Calculated properties

rock-salt magnesium monoxide, N-vacancy pair (N_O–V_O), charge 0, spin 1/2, about C2v symmetry, nucleus: Mg with 1 N at 2.04 Å and 4 O at 2.04 to 2.13 Å, 3.14 Å from the atom with the most spin, mean of 2 alike | HSE | CQ(²⁵Mg) -12.6 MHz | asymmetry of the EFG tensor 0.45 | Voronoi spin population of the atom 0.095 electrons | s-orbital spin population in the atom's PAW sphere 0.001 electrons | integrated p spin density inside the atomic PAW sphere 0.004 electrons | atomic d spin population ρd (PAW sphere) 0.003 electrons